Calculated properties

Within PBEsol ΔSCF on r2SCAN+rVV10 geometries, a surface In atom (bonded to 5 O; 3.8 Å below the adsorbate-free surface's top heavy atom) beside the adsorbed product of the step O-H* + O-AlCl2* → (O)2AlCl* + HCl (earlier: AlCl3 monomer binds at O-H and loses Cl as HCl) on amorphous InGaZnO$_4$ surface with OH at an areal density of 6.9 nm⁻² (adsorption density 0.86 nm⁻²) (remark: its lab check passed, but had no case like this; one small patch, and a learned potential made the glass; the surface is metastable, as it has a lower form; the product may have lower forms) is found to have a ΔE$_B$(In 3d5/2) relative to the substrate line of 0.19 eV.
In and La co-doped wurtzite AlN (12.5% and 12.5% of cation sites, respectively) (zero external stress, single Al$_{36}$In$_6$La$_6$N$_{48}$ SQS cell, concerted ferroelectric switching via layered hexagonal geometry) was studied in LDA (remark: not checked against measurements), where its activation barrier for ferroelectric switching equals 272.2 meV per formula unit, its end-point energy difference of the switching path (final minus initial) at fixed dopant arrangement equals 6.5 meV per formula unit and its P$_s$ along c (ΔP/2) equals 122.5 μC cm⁻².
An O atom (bonded to 4 In; 3.50 Å from the defect) (the lower in coupling of 2 such) at an O vacancy (charge +2; the missing O was bonded to 3 In; nearest metals In at 2.2 Å, In at 2.3 Å, In at 2.4 Å, In at 3.1 Å and In at 3.2 Å) in In$_2$O$_3$ with an amorphous structure was studied in HSE06 on r2SCAN geometries (remark: such values missed their lab check; a learned potential made the glass), where its ¹⁷O NMR quadrupolar coupling parameter C_Q equals -3.05 MHz.
gaseous Ni(SiCl3)Cl was studied in PBE0-D3(BJ)//ωB97X-D3(BJ), where its singlet–triplet splitting E(T) − E(S) equals 12.8 kJ/mol.